Calculated properties

We ran PBEsol on HSE06 geometries on an oxygen–lanthanum defect pair (O_{i}–La_{Al}) in alpha-Al2O3 (R-3c) (charge +2, spin 1, about C1 symmetry, nucleus: La with 11 O at 2.11 to 3.06 Å, part of the defect, 4.18 Å from the atom with the most spin) (remark: the isotropic part lacks core polarization) and found that its isotropic hyperfine constant a_iso of ¹³⁹La is -10.2 MHz and its lanthanum-139 axial hyperfine parameter b (with A∥ = a + 2b) is 24.1 MHz.
When Sr on La's site next to a vacancy of O in hexagonal La2O3 (P-3m1) (charge 0, spin 1/2, on the O site with 6 La at a mean 2.73 Å, about Cs symmetry, nucleus: La with 7 O at 2.36 to 2.72 Å, 6.18 Å from the atom with the most spin) is calculated with HSE (remark: the isotropic part lacks core polarization), the isotropic hyperfine constant a_iso of ¹³⁹La is 11.5 MHz and the lanthanum-139 axial hyperfine parameter b (with A∥ = a + 2b) is 0.20 MHz.
We ran r²SCAN on HSE06 geometries on a lanthanum–gallium defect pair (La_{Zr}–Ga_{Hf}) in HfZrO4 (Pc) (polar orthorhombic phase, Hf and Zr in alternate (001) planes, charge -1, spin 1/2, about C1 symmetry, nucleus: La with 8 O at 2.32 to 2.78 Å, part of the defect, 4.43 Å from the atom with the most spin) (remark: this charge is never the stable one; the isotropic part lacks core polarization) and found that its isotropic hyperfine constant a_iso of ¹³⁹La is 66.6 MHz and its lanthanum-139 axial hyperfine parameter b (with A∥ = a + 2b) is 24.6 MHz.
We ran HSE on a vacancy–lanthanum defect pair (V_{O}–La_{Hf}) in HfSiO4 (I41/amd) (charge +2, spin 1/2, about C1 symmetry, nucleus: La with 7 O at 2.28 to 2.44 Å, part of the defect, 4.83 Å from the atom with the most spin) (remark: the defect's images may have set the spin's place; the isotropic part lacks core polarization) and found that its isotropic hyperfine constant a_iso of ¹³⁹La is 13.3 MHz and its lanthanum-139 axial hyperfine parameter b (with A∥ = a + 2b) is 8.39 MHz.